Calculated properties

With PET-MAD-S 1.6 (machine-learned potential), we obtain for a neutral Sr vacancy in SrGa2Te4 (space group Cccm) (28-atom cell, from the pure elements) a formation energy of 5.68 eV.
Calculations on LuAlH4F2 (space group No. 139) with r2SCAN meta-GGA (remark: doubtful: the cell and its end members may not have kept one structure) yield an energy of mixing from LuAlF6 and LuAlH6 in the Fm-3m structure of 9.909 meV/atom.
With WC, we obtain for the point defect N_O (next to 1 Hf and 2 Nb) in HfNb2VO8 (space group No. 65) (1 in 16) a density of states within about 0.4 eV of the Fermi level of 0.349 states/eV per atom, a spin polarisation near the Fermi level of 82.30 %, a net spin moment of the cell of 4.992 μB and a largest spin moment on one atom of 1.952 μB.
Calculations on the point defect Sn_In in TiIrRhIn (space group No. 119) (1 in 8) with r2SCAN+SOC yield a density of states within about 0.4 eV of the Fermi level of 0.345 states/eV per atom.
Calculations on a ScZrZn2(110) slab (space group No. 123) (11.5 Å film) with HSEsol+SOC yield a theoretical band gap of 0.00 eV.
Calculations on a La3Bi2Te(11-20) slab (space group No. 164) (6.9 Å film) with HSE06 hybrid DFT yield a density of states within about 0.2 eV of the Fermi level of 0.403 states/eV per atom.
With HISS+SOC, we obtain for an atomically thin sheet of Sb2AsS2 (space group No. 12) (3 layers) (remark: doubtful: this k-mesh is coarse for a metal) an electron affinity of 3.59 eV.
Calculations on BaEu3H4Cl4 (space group No. 107) with GGA-PBEsol yield a volume of 18.7 Å³/atom.